Formula & Space group & Functional & Calculated E_g (direct) [eV] & Calculated E_g (with SOC) [eV] \\
\hline
Ba₃Bi₂ZrO₉ & No. 158 & HSE06 hybrid DFT & 1.48 & 1.29 \\